First-principles data

a-In–Ga–Zn–O with cation ratio In:Ga:Zn = 2:1:3, Zn atom (bonded to 4 O; 2.48 Å from the defect) at interstitial H (charge -1; as H on metal; nearest metals In at 1.8 Å, Zn at 2.4 Å, Zn at 2.5 Å, In at 2.8 Å and Zn at 3.0 Å) by r2SCAN (remark: such values missed their lab check; a learned potential made the glass; usually not the lowest form at this charge) → C_Q(⁶⁷Zn) 21.4 MHz, asymmetry parameter of the nuclear quadrupole interaction 0.58
a-In–Ga–Zn–O with cation ratio In:Ga:Zn = 5:1:6, Zn atom (bonded to 4 O at 1.97 to 2.02 Å), quenched sample no. 6, free of defects by r2SCAN (remark: such values missed their lab check; a learned potential made the glass) → C_Q(⁶⁷Zn) 29.4 MHz, asymmetry parameter of the nuclear quadrupole interaction 0.31
a-GaZnO (Ga:Zn = 1:1), Zn atom (bonded to 4 O; 3.74 Å from the defect) at an O vacancy holding one H (charge +1; as H on metal; the missing O was bonded to 2 Ga and 1 Zn; nearest metals Ga at 1.8 Å, Ga at 2.7 Å, Zn at 3.0 Å, Zn at 3.5 Å and Ga at 3.6 Å) by LAK on r²SCAN geometries (remark: such values missed their lab check; a learned potential made the glass; the sign means little, as η is near 1) → C_Q(⁶⁷Zn) -19.0 MHz
a-GaZnO (Ga:Zn = 1:5), Zn atom (bonded to 4 O; 2.29 Å from the defect) at interstitial H (charge -1; as a hydroxyl; nearest metals Zn at 2.3 Å, Zn at 2.3 Å, Zn at 2.4 Å, Zn at 2.6 Å and Zn at 2.9 Å) by LAK on r²SCAN geometries (remark: such values missed their lab check; a learned potential made the glass; it may ionize in a larger cell; metals trap two of the electrons, and in HSE06 such forms are almost never as stable as charge +1; includes a lasting rearrangement of the glass) → C_Q(⁶⁷Zn) -16.6 MHz
a-InZnO (In:Zn = 1:3), Zn atom (bonded to 4 O; 2.81 Å from the defect) at an O vacancy (charge +2; the missing O was bonded to 4 Zn; nearest metals Zn at 2.2 Å, Zn at 2.4 Å, Zn at 2.5 Å, Zn at 2.8 Å and Zn at 3.5 Å) by HSE06 on r²SCAN geometries (remark: such values missed their lab check; a learned potential made the glass) → C_Q(⁶⁷Zn) 35.2 MHz
amorphous In-Zn oxide (In:Zn = 1:1), Zn atom (bonded to 4 O; 3.96 Å from the defect) at an O vacancy (charge +2; the missing O was bonded to 4 In; nearest metals In at 1.7 Å, In at 2.5 Å, In at 2.7 Å, In at 2.7 Å and Zn at 3.5 Å) by LAK on r²SCAN geometries (remark: such values missed their lab check; a learned potential made the glass; the structure isn't a minimum in HSE06) → C_Q(⁶⁷Zn) -17.6 MHz
a-In–Ga–Zn–O with cation ratio In:Ga:Zn = 1:1:4, Zn atom (bonded to 4 O; 2.50 Å from the defect) at interstitial H (charge -1; as a hydroxyl; nearest metals Zn at 2.5 Å, Zn at 2.5 Å, Zn at 2.5 Å, Zn at 2.8 Å and Ga at 3.2 Å) by r2SCAN (remark: such values missed their lab check; a learned potential made the glass; it may ionize in a larger cell; metals trap two of the electrons, and in HSE06 such forms are almost never as stable as charge +1; the sign means little, as η is near 1) → C_Q(⁶⁷Zn) -15.2 MHz, asymmetry parameter of the nuclear quadrupole interaction 0.97
a-In–Ga–Zn–O with cation ratio In:Ga:Zn = 5:1:3, Zn atom (neighbours O at 1.94, 1.96 and 1.97 Å; H at 1.64 Å; nearest metal Zn at 2.89 Å; 1.64 Å from the defect) at an O vacancy holding one H (charge -1; as H on metal; the missing O was bonded to 2 In and 2 Zn; nearest metals In at 1.6 Å, In at 2.0 Å, Zn at 2.1 Å, Zn at 3.2 Å and Zn at 3.5 Å) by r2SCAN (remark: such values missed their lab check; a learned potential made the glass; metals trap two of the electrons, and in HSE06 such forms are almost never as stable as charge +1) → C_Q(⁶⁷Zn) 10.4 MHz, asymmetry parameter of the nuclear quadrupole interaction 0.24
a-InZnO (In:Zn = 1:5), Zn atom (bonded to 4 O at 1.94 to 2.05 Å) (the lower in coupling of 2 such), quenched sample no. 3, free of defects by r2SCAN (remark: such values missed their lab check; a learned potential made the glass) → C_Q(⁶⁷Zn) -15.9 MHz, asymmetry parameter of the nuclear quadrupole interaction 0.26
a-In–Ga–Zn–O with cation ratio In:Ga:Zn = 1:3:6, Zn atom (bonded to 4 O; 1.91 Å from the defect) at an O vacancy with one H 3.6 Å away (charge -1; as H on metal; the missing O was bonded to 4 Zn; the metals nearest to the vacant site are Zn at 1.6 Å, In at 1.6 Å, Zn at 1.9 Å, Zn at 3.3 Å and Zn at 3.5 Å) by LAK on r²SCAN geometries (remark: such values missed their lab check; a learned potential made the glass; metals trap two of the electrons, and in HSE06 such forms are almost never as stable as charge +1; the sign means little, as η is near 1) → C_Q(⁶⁷Zn) -20.6 MHz
a-In–Ga–Zn–O with cation ratio In:Ga:Zn = 3:2:1, Zn atom (bonded to 5 O; 2.74 Å from the defect) at an O vacancy (charge +2; the missing O was bonded to 1 In, 1 Ga and 1 Zn; nearest metals In at 2.2 Å, Ga at 2.5 Å, Zn at 2.7 Å, Zn at 2.7 Å and In at 3.5 Å) by r2SCAN (remark: such values missed their lab check; a learned potential made the glass) → C_Q(⁶⁷Zn) 25.8 MHz, asymmetry parameter of the nuclear quadrupole interaction 0.48
a-In–Ga–Zn–O with cation ratio In:Ga:Zn = 2:3:1, Zn atom (bonded to 4 O; 2.13 Å from the defect) at an O vacancy holding one H (charge +1; as H on metal; the missing O was bonded to 1 In, 2 Ga and 1 Zn; nearest metals Ga at 2.0 Å, Zn at 2.1 Å, In at 2.3 Å, Ga at 2.4 Å and Ga at 3.4 Å) by HSE06 on r²SCAN geometries (remark: such values missed their lab check; a learned potential made the glass; includes a lasting rearrangement of the glass) → C_Q(⁶⁷Zn) 21.8 MHz